r2SCAN + spin-orbit coupling run on C2LaRh (P4_1) (remark: The undoped crystal's own electrons and holes change the coefficient by 10 μV/K or more up to 10²⁰ per cm³ at 300 K, up to 10²⁰ at 600 K and up to 10²¹ at 900 K, and the second set's often at heavier doping and lower temperature too. Those values hang on the gap, and on giving electrons and holes the same relaxation time. r2SCAN can close a real gap. HSE06 gives these bands a gap of 0.19 eV) finished: relaxation-time-normalized electrical conductivity of the undoped crystal parallel to the a axis at room temperature = 4.5 ×10¹⁸ per Ω m s, relaxation-time-normalized electrical conductivity of the undoped crystal parallel to the a axis at 600 K = 12 ×10¹⁸ per Ω m s, relaxation-time-normalized electrical conductivity of the undoped crystal parallel to the a axis at 900 K = 22 ×10¹⁸ per Ω m s, σ_cc/τ at zero doping and T = 300 K = 1.5 ×10¹⁸ per Ω m s, σ_cc/τ at zero doping and T = 600 K = 3.0 ×10¹⁸ per Ω m s, σ_cc/τ at zero doping and T = 900 K = 3.9 ×10¹⁸ per Ω m s